{"formula": "gas-phase dissociative ionization e⁻ + TeH(OMe) → TeH⁺ + OCH3 + 2 e⁻", "xc": "PBE0-D3(BJ)//ωB97X-D3(BJ)", "remark": "not checked against measurements", "0 K thermochemical threshold energy [eV]": 10.92}
{"formula": "gas-phase ion-pair formation e⁻ + SiCl2(NHMe2) → SiCl(NHMe2)⁺ + Cl⁻ + e⁻", "xc": "CCSD(T)//ωB97X-D3(BJ)", "remark": "not checked against measurements", "0 K thermochemical threshold energy [eV]": 6.81}
{"formula": "gas-phase electron-impact dissociative ionization e + BBr2 → BBr⁺ + Br + 2e", "xc": "r²SCAN-D4//ωB97X-D3(BJ)", "remark": "not checked against measurements", "0 K thermochemical threshold energy [eV]": 12.53}
{"formula": "gas-phase ion-pair formation e⁻ + Ta(NEtMe) → Ta⁻ + NEtMe⁺ (rearranged) + e⁻", "xc": "r²SCAN-D4//ωB97X-D3(BJ)", "remark": "not checked against measurements; an atom's spin-orbit lowering may be too small", "0 K thermochemical threshold energy [eV]": 8.81}
{"formula": "gas-phase DEA pathway from NHBr2 to Br plus a NHBr⁻ ion consisting of weakly bound subunits", "xc": "r²SCAN-D4//ωB97X-D3(BJ)", "remark": "not checked against measurements", "0 K thermochemical threshold energy [eV]": 0.03}
{"formula": "gas-phase dissociative electron attachment e⁻ + NiPr2 → NiPr⁻ + iPr", "case": "parent molecule: diisopropylaminyl radical", "xc": "PBE0-D3(BJ)//ωB97X-D3(BJ)", "remark": "not checked against measurements", "0 K thermochemical threshold energy [eV]": 2.75}
{"formula": "electron-impact ion-pair formation from gas-phase GaHI giving GaI⁺ and H⁻", "xc": "CCSD(T)//ωB97X-D3(BJ)", "remark": "not checked against measurements", "0 K thermochemical threshold energy [eV]": 9.40}
{"formula": "gas-phase electron-impact dissociative ionization e + YO(OH) → Y(OH)⁺ + O + 2e", "xc": "r²SCAN-D4//ωB97X-D3(BJ)", "remark": "not checked against measurements", "0 K thermochemical threshold energy [eV]": 12.44}